Computed values

Compound, Theory, Remark, Insulator density [g/cm³], Insulator's optical permittivity
amorphous Sr0.6Si0.4O1.4 on Si, r²SCAN, a learned potential made the glass; this method failed its lab check, 3.688, 2.688
a-B0.5Si0.5O0.7N0.7/4H-SiC insulator-semiconductor interface, r²SCAN, a learned potential made the glass, 2.178, 2.746
a-Pr0.9Ti0.1O0.94N0.4/4H-SiC insulator-semiconductor interface, r²SCAN, a learned potential made the glass, 5.886, 4.932
a-La0.5Ta0.5O1.71N0.19/InGaAs2 insulator-semiconductor interface, r²SCAN, a learned potential made the glass; this method failed its lab check, 6.932, 4.232